sulfur substituted for silicon at the (114)[1-10] symmetrical tilt grain boundary in C11b-structured WSi2, substituting for Si 0.7 Å from the boundary plane, one solute atom per 0.82 nm² | DFT (r2SCAN) (remark: not checked against measurements) | impurity segregation energy with respect to a substitutional lattice site in bulk WSi2 (negative if bound): -0.87 eV
Cu substituting for Si at the coincidence interface of tetragonal WSi2(110) with N-terminated TiN(111), one solute atom per 0.71 nm², matched at 4:9 surface cells, rotated by 0.2°, TiN strained by 1.2% and 0.4% | DFT (PBEsol) (remark: not checked against measurements; an idealized interface, with no sites tried inside the TiN) | ΔE_seg for the lowest-energy segregation site, bulk WSi2 substitutional reference (negative = attractive): -0.01 eV